Computed values

At the r²SCAN level, Al6PtNiCo4 (space group C2/m) shows a Pt–neighbour distance averaged over the 14 closest atoms of 2.685 Å and a Ni–neighbour distance averaged over the 14 closest atoms of 2.674 Å.